First-principles data

titanium nitride bromide (TiNBr) (#166), biaxial ε_∥ = +0.75%, (0001) plane; rev-vdW-DF2; average electron effective mass: 1.38 m_0
yttrium orthotantalate (YTaO4) (#36); PBEsol (remark: doubtful); average electron effective mass: 1.63 m_0
LiNbO2 (P63/mmc), +1.5% uniaxial strain along [1-100]; r2SCAN; average electron effective mass: 1.33 m_0
Sc2AlBN4 (#6), lattice parameters set to Ga2AlBN4 values; LDA; average electron effective mass: 0.57 m_0
LiAuAl2Se4 (#121); PBEsol; average electron effective mass: 0.18 m_0
BaLuCuTe3 (#63); PBEsol; average electron effective mass: 0.47 m_0
ordered Sn0.5Ge0.5O2 (#65); r2SCAN; average electron effective mass: 0.22 m_0
Na3Ba3Sb2Bi (#189), +1.2% [11-20]/[0001] shear strain; MVS; average electron effective mass: 0.35 m_0
BaAs3 (P21/c); PBEsol; average electron effective mass: 0.63 m_0
C3H3IO2 (#64), at p = 2 GPa; r2SCAN+rVV10; average electron effective mass: 1.75 m_0
C13H17F2N5O2Pt (#2); HSE06+D3(BJ) (remark: doubtful); average electron effective mass: 3.33 m_0
ordered Ga0.625Al0.375Se0.875S0.125 (#156), at p = 0.5 GPa; LDA; average electron effective mass: 0.21 m_0
BaBiSbO6 (#149); mTASK; average electron effective mass: 0.74 m_0
HfZr2PtSe8 (#10); rev-vdW-DF2 (remark: doubtful: the gap is so narrow that the bands may be inverted); average electron effective mass: 0.49 m_0
ordered MoTe1.25S0.75 (#8); HSE06 (remark: doubtful); average electron effective mass: 0.61 m_0
lead bromide chloride (PbBrCl) (#65); rev-vdW-DF2 (remark: doubtful); average electron effective mass: 0.33 m_0